Computed values

Compound  System  Theory  Remark  Formation energy with respect to the stoichiometric interface and N2 at 0 K, without corrections [eV per N added]
shorted metal-ferroelectric-metal structure of Pca2_1 ZrO2(001) with Mo(110) as top and bottom electrodes  8 cation planes thick, bcc Mo strained to fit the film, abrupt single-domain model, polarization counted from cubic fluorite, with 1/2 N added for each outermost cation at its top interface, polarized away from the top interface  PBEsol on r²SCAN+rVV10 geometries  not checked against measurements; includes any change in the interface's reconstruction  -1.99
zero-bias junction of FE ZrO2(001) (Pca2_1) with Ti-terminated TiN(111) on both sides  8 cation planes thick, rock-salt TiN strained to fit the film, abrupt single-domain model, polarization counted from cubic fluorite, with 1/2 N added for each outermost cation at its top interface, polarized toward the top interface  LDA on r²SCAN+rVV10 geometries  not checked against measurements; includes any change in the interface's reconstruction  -4.22
shorted Hf0.5Zr0.5O2 FeCAP (Pca21 phase, (001) orientation) with RuAl(110) on both sides  8 cation planes thick, ordered alloy, CsCl-type RuAl strained to fit the film, abrupt single-domain model, polarization counted from cubic fluorite, with 1/2 N added for each outermost cation at its top interface, polarized away from the top interface  LDA on r²SCAN+rVV10 geometries  not checked against measurements; includes any change in the interface's reconstruction  -1.20
shorted metal-ferroelectric-metal structure of Pca2_1 ZrO2(111) with Ru(0001) as top and bottom electrodes  6 cation planes thick, hcp Ru strained to fit the film, abrupt single-domain model, polarization counted from cubic fluorite, with 1/2 N added for each outermost cation at its top interface, polarized away from the top interface  r²SCAN+rVV10  not checked against measurements; includes any change in the interface's reconstruction  -0.53
a shorted capacitor of polar (Pca21) HfO2 (111) between Ru(0001) electrodes  6 cation planes thick, hcp Ru strained to fit the film, abrupt single-domain model, polarization counted from cubic fluorite, with 1/2 N added for each outermost cation at its top interface, polarized away from the top interface  PBEsol with a finer k-mesh on r²SCAN+rVV10 geometries  not checked against measurements; includes any change in the interface's reconstruction  -0.55